Computed values

[MACE-MPA-0 (machine-learned potential)] orthorhombic RbNa2Bi (Pmmn): B0 = 13 GPa
[PET-MAD-S 1.6 (machine-learned potential)] monoclinic ScInCS (P2/m): B0 = 118 GPa
[DFT (PBEsol)] cubic Ba2SnTiO6 (Fm-3m): theoretical lowest direct bandgap = 3.019 eV
[DFT (PBEsol)] monoclinic Ni3AgSn2Sb (Cm), +3% biaxial strain parallel to (100), zero out-of-plane strain: density of electronic states g(E) within roughly 0.2 eV on either side of the Fermi level = 0.491 states/eV per atom, energy relative to the unstrained structure = 23.19 meV atom⁻¹, direction-averaged in-plane stress σip (positive for tension) = 6.724 GPa
[PET-OMAD-S (machine-learned potential)] orthorhombic Zn2PAs3 (Cmc21): B0 = 67 GPa
[HSE06+BSE] triclinic C3H5N9 (P-1), external pressure of 3 GPa: ground-state direct-exciton binding energy = 1.034 eV, 589 nm refractive index with excitonic contributions included = 1.860
[r2SCAN meta-GGA] ScCu2Ni2In (P-4m2): mean atomic volume = 13.9 Å³ per atom
[SCAN] trigonal Nb3Co2NiSi3 (P3m1), +2% uniaxial strain parallel to [0001]: density of electronic states g(E) within roughly 0.2 eV on either side of the Fermi level = 0.321 states/eV per atom, energy relative to the unstrained structure = 3.558 meV atom⁻¹, uniaxial stress (tension positive) = 3.725 GPa
[mBJ] zinc-blende beryllium telluride: effective mass of electrons = 0.40 m0
[PET-OMAD-S (machine-learned potential)] monoclinic W3MoO12 (Cm): mean atomic volume = 13.9 Å³ per atom
[SOGGA11] monoclinic cobalt phosphoselenide (P21/c), external pressure of 6 GPa: mean atomic volume = 14.3 Å³ per atom
[PET-OMat-S+D3(BJ) (machine-learned potential)] rhombohedral In2Ga5Sb7 (R3m): GH = 24.53 GPa, Young's modulus (Voigt–Reuss–Hill average) = 62.70 GPa, elastic modulus C11 = 83.55 GPa, elastic modulus C12 = 30.34 GPa, elastic modulus C13 = 25.87 GPa, elastic modulus C33 = 92.90 GPa
[SG4] B7N2P5 (I-4m2): ΔEf = -0.31 eV/atom
[r2SCAN meta-GGA] tetragonal Cs4TaSb3N8 (P-4) (remark: doubtful): effective mass of electrons = 0.78 m0
[DFT (PBEsol)] tetragonal Pb3MgS4 (P4/mmm), ε_biax = +2% in the (001) plane: energy relative to the unstrained structure = 8.686 meV atom⁻¹, direction-averaged in-plane stress σip (positive for tension) = 2.772 GPa
[HSE06 hybrid DFT] orthorhombic BaPbNCl (Pmm2): density of electronic states g(E) within roughly 0.2 eV on either side of the Fermi level = 0.169 states/eV per atom, average electron speed at the Fermi level = 3.158 10⁵ m/s